In the lab, unstrained SiC (3C, F-43m) shows a smallest direct gap of 5.8 eV (X5v-X1c critical point transition, assigned with band calculation, reflectivity). According to PBEsol0, 2H-silicon carbide [P6₃mc] (+1.6% biaxial strain parallel to (0001)) has a calculated Eg (direct) of 5.523 eV.